Calculated properties

Calculations on TaWGe2Si2 (space group P4/mmm, #123) with HSE12s+SOC yield a calculated Eg of 0.0 eV.
With HSEsol, we obtain for the (110) face of MnNiN2 (space group I-42d, #122) (d_slab = 7.5 Å) a calculated Eg of 0.0 eV.
With HSEsol, we obtain for the (001) face of Hf3N4 (space group C2/m, #12) (d_slab = 16.2 Å) a calculated Eg of 2.0 eV. As measured, bulk Hf3N4 (cubic Th3P4 type, I-43d) has a band gap of 1.8 eV (nearly direct; spectroscopy combined with theory, soft X-ray spectroscopy).
Calculations on the (10-10) surface of VGaO3 (space group P63/mmc) (8.2 Å film) with HSE06 yield a calculated Eg of 2.7 eV.
Calculations on LiTaCoAl (space group F-43m, #216) with GW (G0W0@PBEsol) yield a calculated Eg of 1.1 eV.
With HSE06, we obtain for the (010) face of Pb5S2Se3 (space group Immm, #71) (d_slab = 12.1 Å) a calculated Eg of 1.7 eV.
With HSEsol, we obtain for the (001) face of Pd5AuIn6 (space group P2/m, #10) (d_slab = 14.0 Å) a calculated Eg of 0.0 eV.
Calculations on the (110) face of CaYAgAl (space group F-43m, #216) (d_slab = 12.8 Å) with HSE06 yield a calculated Eg of 0.0 eV.
With PBEsol+DMFT, we obtain for the (10-11) face of ZrFe6Ge6 (space group P6/mmm, #191) (d_slab = 7.6 Å) (remark: not the ground state) a calculated Eg of 0.0 eV.
With DSH, we obtain for Cs3RbTe2Cl8Br4 (space group P-4m2) a calculated Eg of 4.4 eV.
Calculations on the (010) face of K2HSBr (space group P21/m, #11) (d_slab = 9.6 Å) with mBEEF yield a calculated Eg of 3.7 eV.
Calculations on Cu4Hg2Si2Te5S3 (space group P1) with r2SCAN yield a calculated Eg of 0.5 eV.